First-principles data

ωB97M-V//PBE0-D3(BJ) gives gaseous Cr(C2Me2)(CO)5 (C2Me2: 2-butyne) a ground-state spin multiplicity, M = 2S + 1 of 1.

ωB97M-V//ωB97X-D3(BJ) predicts that gaseous VOCl (name: chlorooxovanadium) has a spin multiplicity of the lowest electronic state of 3.

ωB97M-V//ωB97X-D3(BJ) gives gaseous CoFCl (name: chlorofluorocobalt) a spin multiplicity of the lowest electronic state of 4.

ωB97M-V//PBE0-D3(BJ) predicts that gaseous Cr(Me-amd)3 (Me-amd: N,N'-dimethylacetamidinato) has a ground-state spin multiplicity, M = 2S + 1 of 4.

ωB97M-V//PBE0-D3(BJ) predicts that gaseous V(iBu)Cl3 has a ground-state spin multiplicity, M = 2S + 1 of 2.

ωB97M-V//ωB97X-D3(BJ) predicts that gaseous AlCl(SH)⁻ (anion of: chloro(sulfanyl)aluminium) has a spin multiplicity of the lowest electronic state of 1.

ωB97M-V//ωB97X-D3(BJ) gives gaseous HfO(OH)⁻ (anion of: hydroxooxohafnium) a spin multiplicity of the lowest electronic state of 1.

ωB97M-V//ωB97X-D3(BJ) gives gaseous PdCpF⁻ (anion of: (cyclopentadienyl)fluoropalladium) a spin multiplicity of the lowest electronic state of 2.

ωB97M-V//ωB97X-D3(BJ) predicts that gaseous TiF2(NH2)⁺ (cation of: amidodifluorotitanium) has a spin multiplicity of the lowest electronic state of 1.

ωB97M-V//ωB97X-D3(BJ) predicts that gaseous Nb(NtBu)(NEt2)2⁺ (rearranged, cation of: (tert-butylimido)bis(diethylamido)niobium) has a spin multiplicity of the lowest electronic state of 1.

ωB97M-V//ωB97X-D3(BJ) gives gaseous FeF2(CO)2 (name: dicarbonyldifluoroiron) a spin multiplicity of the lowest electronic state of 5.

ωB97M-V//ωB97X-D3(BJ) gives gaseous MoH(OH)Cl3 a spin multiplicity M of the ground electronic state of 2.

ωB97M-V//ωB97X-D3(BJ) predicts that gaseous RuCl⁺ (cation of: ruthenium monochloride) has a spin multiplicity of the lowest electronic state of 5.

ωB97M-V//ωB97X-D3(BJ) gives gaseous MoCl⁺ (cation of: molybdenum monochloride) a spin multiplicity of the lowest electronic state of 5.

ωB97M-V//ωB97X-D3(BJ) gives gaseous AlCpH⁻ (rearranged, anion of: (cyclopentadienyl)hydridoaluminium) a spin multiplicity of the lowest electronic state of 1.

ωB97M-V//ωB97X-D3(BJ) gives gaseous Fe(OH)⁻ (anion of: hydroxoiron) a spin multiplicity of the lowest electronic state of 5.

ωB97M-V//ωB97X-D3(BJ) predicts that gaseous Si(OEt)⁻ (anion of: ethoxosilicon) has a spin multiplicity of the lowest electronic state of 3.

ωB97M-V//ωB97X-D3(BJ) gives gaseous Rh(PF3)⁻ (anion of: (trifluorophosphine)rhodium) a spin multiplicity of the lowest electronic state of 1.

ωB97M-V//PBE0-D3(BJ) gives gaseous MoCpMe(CO)3 a ground-state spin multiplicity, M = 2S + 1 of 1.

ωB97M-V//ωB97X-D3(BJ) predicts that gaseous Rh(acac)(cod)⁺ (cation of: (acetylacetonato)(1,5-cyclooctadiene)rhodium) has a spin multiplicity of the lowest electronic state of 2.

ωB97M-V//ωB97X-D3(BJ) predicts that gaseous TeO2Cl⁺ (rearranged, cation of: chlorodioxotellurium) has a spin multiplicity of the lowest electronic state of 1.

ωB97M-V//ωB97X-D3(BJ) gives gaseous As(CF3)⁻ (anion of: (trifluoromethyl)arsenic) a spin multiplicity of the lowest electronic state of 2.

ωB97M-V//ωB97X-D3(BJ) gives gaseous Sc(SH)⁻ (anion of: (sulfanyl)scandium) a spin multiplicity of the lowest electronic state of 2.

ωB97M-V//ωB97X-D3(BJ) predicts that gaseous RhI⁺ (cation of: rhodium monoiodide) (remark: a ground state's spin is unsure) has a spin multiplicity of the lowest electronic state of 4.